Calculated properties

[DFT-LDA] Bi₂ScLaO₆ (R3, No. 146) (remark: doubtful): directional harmonic mean hole mass ⟨1/m_h*⟩⁻¹ = 1.653 mₑ
[r2SCAN meta-GGA] Sb₄AlP₅ (R3m, No. 160) (remark: doubtful: the gap is so narrow that the bands may be inverted): directional harmonic mean hole mass ⟨1/m_h*⟩⁻¹ = 1.236 mₑ
[DFT (PBEsol)] MgGeSb₂ (Pna2₁, No. 33), +1% (001) biaxial strain: directional harmonic mean hole mass ⟨1/m_h*⟩⁻¹ = 0.094 mₑ, energy relative to the unstrained structure = 1.541 meV per atom, average in-plane stress (tensile positive) = 0.808 GPa
[DFT (PBE)] SnZrCa₂O₆ (Amm2, No. 38) (remark: doubtful): directional harmonic mean hole mass ⟨1/m_h*⟩⁻¹ = 1.661 mₑ
[DFT (PBE)] GaBiO₃ (I4/mcm, No. 140), in the unit cell of LuGaO₃ (remark: doubtful): directional harmonic mean hole mass ⟨1/m_h*⟩⁻¹ = 1.721 mₑ
[r2SCAN meta-GGA] ordered PbHf₀.₅Ti₀.₅O₃ (P4/mmm, No. 123): directional harmonic mean hole mass ⟨1/m_h*⟩⁻¹ = 0.466 mₑ
[rev-vdW-DF2] ordered SnS₀.₅Se₀.₂₅Te₀.₂₅ (Pmm2, No. 25) (remark: doubtful: the gap is so narrow that the bands may be inverted): directional harmonic mean hole mass ⟨1/m_h*⟩⁻¹ = 0.139 mₑ
[GLLB-SC] TiZrS4 (P3m1), +1.5% uniaxial strain along [11-20], other dimensions held: directional harmonic mean hole mass ⟨1/m_h*⟩⁻¹ = 0.700 mₑ
[DFT (PBE)] BiNbLi₂O₆ (R3, No. 146): directional harmonic mean hole mass ⟨1/m_h*⟩⁻¹ = 2.041 mₑ
[GLLB-SC] SnBr₄ (P2₁/c, No. 14), at a pressure of 2 GPa: directional harmonic mean hole mass ⟨1/m_h*⟩⁻¹ = 0.961 mₑ
[DFT-LDA] ordered WS₁.₂Se₀.₈ (Cm, No. 8): directional harmonic mean hole mass ⟨1/m_h*⟩⁻¹ = 0.741 mₑ
[DFT (PBEsol)] Te₂V₂O₉ (Fdd2, No. 43) (remark: doubtful): directional harmonic mean hole mass ⟨1/m_h*⟩⁻¹ = 2.725 mₑ
[DFT (PBE)] La3TaO7 (Cmmm), +1% biaxial strain in the (001) plane, other dimensions held (remark: doubtful): directional harmonic mean hole mass ⟨1/m_h*⟩⁻¹ = 1.516 mₑ
[DFT (PBEsol)] SnZnBr₆, nanosheet, +1% in-plane biaxial strain (remark: doubtful): directional harmonic mean hole mass ⟨1/m_h*⟩⁻¹ = 2.563 mₑ
[DFT (PBEsol)] In₂Te₅ (I4/m, No. 87): directional harmonic mean hole mass ⟨1/m_h*⟩⁻¹ = 0.282 mₑ, VRH shear modulus G = 15.46 GPa, VRH-averaged elastic modulus E = 36.99 GPa, elastic stiffness coefficient c11 = 43.36 GPa, elastic stiffness coefficient c12 = 4.29 GPa
[r2SCAN meta-GGA] La₂Ag₂Si₃O₁₀ (I4/mmm, No. 139), in the unit cell of Na₂La₂Si₃O₁₀: directional harmonic mean hole mass ⟨1/m_h*⟩⁻¹ = 1.768 mₑ
[SCAN] ordered MgSe₀.₂₅Te₀.₇₅ (P3m1, No. 156): directional harmonic mean hole mass ⟨1/m_h*⟩⁻¹ = 0.563 mₑ
[vdW-DF-C09] ordered BaZr₀.₅Ti₀.₅O₃ (P4/mmm, No. 123) (remark: doubtful): directional harmonic mean hole mass ⟨1/m_h*⟩⁻¹ = 1.265 mₑ
[DFT (PBEsol)] rock-salt SrTe (Fm-3m), +0.8% biaxial strain in the (001) plane: directional harmonic mean hole mass ⟨1/m_h*⟩⁻¹ = 0.332 mₑ, energy relative to the unstrained structure = 1.341 meV per atom, average in-plane stress (tensile positive) = 0.720 GPa
[BLYP+U] HfCe₂O₆ (P-3m1, No. 164): directional harmonic mean hole mass ⟨1/m_h*⟩⁻¹ = 2.106 mₑ
[BLYP] Sn₃Zr₃N₈ (R-3m, No. 166): directional harmonic mean hole mass ⟨1/m_h*⟩⁻¹ = 1.051 mₑ
[DFT (PBEsol)] PbSeO₃, nanosheet, +1.5% in-plane biaxial strain: directional harmonic mean hole mass ⟨1/m_h*⟩⁻¹ = 2.343 mₑ, energy relative to the unstrained structure = 1.345 meV per atom, mean in-plane stress (σ_xx + σ_yy)/2 (negative in compression) = 0.363 N/m
[r2SCAN meta-GGA] YSc3In3N7 (R3m): directional harmonic mean hole mass ⟨1/m_h*⟩⁻¹ = 0.440 mₑ
[PBE+SOC] SrBaNF (R3m, No. 160) (remark: doubtful): directional harmonic mean hole mass ⟨1/m_h*⟩⁻¹ = 4.243 mₑ
[DFT (PBEsol)] SnNa₂O₃ (Cmcm, No. 63) (remark: doubtful): directional harmonic mean hole mass ⟨1/m_h*⟩⁻¹ = 2.888 mₑ
[DFT (PBEsol)] GaIn₂BiSe₆ (R3, No. 146): directional harmonic mean hole mass ⟨1/m_h*⟩⁻¹ = 0.567 mₑ
[TPSS] LuScSi2O7 (C2), at 8 GPa: directional harmonic mean hole mass ⟨1/m_h*⟩⁻¹ = 2.369 mₑ
[rev-vdW-DF2] SnMgO₂ (Pm, No. 6), in the unit cell of CdSnO₂: directional harmonic mean hole mass ⟨1/m_h*⟩⁻¹ = 1.008 mₑ
[DFT (PBE)] ordered Sc₀.₆Al₀.₄N (C2/m, No. 12): directional harmonic mean hole mass ⟨1/m_h*⟩⁻¹ = 0.420 mₑ
[DFT (PBEsol)] NbNa₃O₈ (I-42m, No. 121) (remark: doubtful): directional harmonic mean hole mass ⟨1/m_h*⟩⁻¹ = 5.027 mₑ
[DFT-LDA] ordered Ge₀.₃₇₅Si₀.₆₂₅ (Cm, No. 8), +3% uniaxial deformation along [100], cell otherwise fixed (remark: doubtful: the gap is so narrow that the bands may be inverted): directional harmonic mean hole mass ⟨1/m_h*⟩⁻¹ = 0.162 mₑ
[vdW-DF-C09] Ti₂ScNaO₆ (P4/mmm, No. 123): directional harmonic mean hole mass ⟨1/m_h*⟩⁻¹ = 1.149 mₑ